DFT results

Calculations on ZrMoSnS6 (P3m1) with LDA yield a near-Fermi-level density of states (DOS, window half-width ≈ 0.2 eV) of 0.242 states/eV per atom.
Calculations on Ni5PdTe6Se2 (#160) with PBEsol+DMFT yield a highest long-lived on-site d-electron moment in the paramagnetic (PM) phase of 0.123 μ_B, a largest unscreened (instantaneous) d-shell local moment of 1.040 μ_B and a quasiparticle mass renormalization of 1.240.
Calculations on ordered Cu2ZrTe2.5S0.5 (#8) (+1.5% equibiaxial strain in (001)) with GW (G0W0 from r2SCAN) yield a computed band gap Eg of 0.70 eV.
With SevenNet-l3i5 (machine-learned potential), we obtain for HfNi2Ge2 (#139) (remark: without LO-TO splitting) a highest phonon wavenumber at q = 0 (without LO–TO splitting) of 289 1/cm.
Calculations on PbZn4Se5 (I-4m2) with MS0 yield a volume of 25.5 Å3/atom.
Calculations on SnGaNb6 (#200) with WC (remark: doubtful: it includes the strain energy of another functional's geometry) yield a formation energy of -0.19 eV atom⁻¹.
Calculations on TiSn4SSe9 (#156) with r2SCAN+rVV10 yield a frequency of the lowest Γ-point optical mode (negative values denote imaginary frequencies) of 12.36 1/cm.
With r2SCAN+rVV10, we obtain for Mo3SnS2Se6 (#156) a formation energy of -0.57 eV atom⁻¹.
Calculations on YGa2ScN4 (#25) with HSE06 yield a volume of 13.7 Å3/atom.
With r2SCAN, we obtain for Ga2Al4AsBi5 (P3m1) (-1% biaxial strain in the (11-20) plane) a total energy per atom referenced to zero strain of 1.695 meV per atom and an average of the two in-plane principal stresses (tension taken as positive) of -0.951 GPa.
With r2SCAN, we obtain for ordered Cu2Zn0.5Hg0.5SnSe3Te (#8) a lattice parameter along the a axis of 11.68 angstrom, a unit cell dimension b of 8.291 angstrom, a unit cell dimension c of 8.346 angstrom, a calculated density of 6.107 g/cm3, an average distance from each atom to its closest neighbor of 2.478 angstrom and a lattice angle β of the conventional cell of 90.33 °.
With HSE06, we obtain for zinc monosulfide (#160) (fixed ZnSe cell) a computed band gap Eg of 2.62 eV. Experimentally, unstrained ZnS (cubic, F-43m) has a band gap of 3.8 eV (single crystal).
With PET-OMat-S+D3(BJ) (machine-learned potential), we obtain for AgGdOSe (#129) a volume of 18.1 Å3/atom.
With HSEsol, we obtain for CdAuLaCa (#216) a computed band gap Eg of 0.00 eV.
Calculations on CsPbBr3 (P4/mbm) with PBEsol yield a computed lowest direct band-gap energy E_dir of 1.574 eV.
Calculations on C14H18Br2At2N2 (#2) with PET-MAD-S 1.6 (machine-learned potential) yield an isotropic shear modulus μ (Hill approximation) of 2.08 GPa, a Young's modulus (Voigt–Reuss–Hill average) of 5.36 GPa, a Poisson's ratio from the Hill-averaged bulk and shear moduli of 0.287, a longitudinal wave speed cL in a polycrystal of 1.666 km/s, a polycrystalline transverse sound velocity of 0.910 km/s and a θD from the mean sound velocity of 126.0 K.